First-principles data

[HSE03] MgYCu2 (P4/mmm), on the lattice of MgScCu2: calculated band-gap energy = 0.00 eV